First-principles data

| compound | space group | system | functional | result |
|---|---|---|---|---|
| V2Ti | - | (10-10) slab, thickness ≈ 13 Å, Ta substituted for the outermost V | SOGGA | near-Fermi-level density of states (DOS, window half-width ≈ 0.2 eV) 1.674 states/eV per atom |
| NbScGe | #129 | (0 0 1) surface plane, 14.8 Å thin film | SCAN+rVV10 | near-Fermi-level density of states (DOS, window half-width ≈ 0.2 eV) 0.863 states/eV per atom |
| Ni3Rh | #221 | - | HSE06 | near-Fermi-level density of states (DOS, window half-width ≈ 0.2 eV) 0.430 states/eV per atom; spin polarisation of the electronic states near the Fermi level -60.28 %; maximum local spin moment 1.117 Bohr magnetons |
| ordered Hf0.5Zr0.5N | #194 | (11-20) surface plane, 7.9 Å thin film | r²SCAN | near-Fermi-level density of states (DOS, window half-width ≈ 0.2 eV) 0.324 states/eV per atom |
| Al2Y4La | #166 | (10-11) surface plane, 13.5 Å thin film | r2SCAN+SOC | near-Fermi-level density of states (DOS, window half-width ≈ 0.2 eV) 1.282 states/eV per atom |
| aluminum diboride | #191 | (10-11) surface plane, 14.2 Å thin film | SCAN+rVV10 | near-Fermi-level density of states (DOS, window half-width ≈ 0.2 eV) 0.081 states/eV per atom |
| CuSn2 | Pnma | (100) surface, 8.0 Å film | HSEsol | near-Fermi-level density of states (DOS, window half-width ≈ 0.2 eV) 0.396 states/eV per atom |
| In2IrO6 | #58 | (0 0 1) surface plane, 17.4 Å thin film | TASK | near-Fermi-level density of states (DOS, window half-width ≈ 0.2 eV) 0.533 states/eV per atom |